Formula & Symmetry & Case & Method & Remark & E$_a$ of the formula-unit net-transport diffusivity (not tracer) at 300 °C, ∥ a [eV] & log10 D$_a$ of whole formula units (D$_a$ in cm²/s, net transport along a, not tracer) at 100 °C & log10 D$_a$ of whole formula units (D$_a$ in cm²/s, net transport along a, not tracer) at 300 °C & log10 D$_a$ of whole formula units (D$_a$ in cm²/s, net transport along a, not tracer) at 400 °C \\
\hline
NiAl$_3$ & Pnma & 0.2 at% Ni above stoichiometry & PBEsol + transition-state theory with r2SCAN vibrations & the same calculation in r2SCAN missed its lab check on diffusion in compounds; leaves out a mechanism that could be faster; a lower path may exist & 1.86 & -27.3 & -18.5 & -16.0 \\